[sX-LDA] TaYMgSrO6 [F-43m, No. 216]: calculated bandgap energy = 4.46 eV
[rSCAN] Na2CsAs [R3m, No. 160]: calculated bandgap energy = 0.21 eV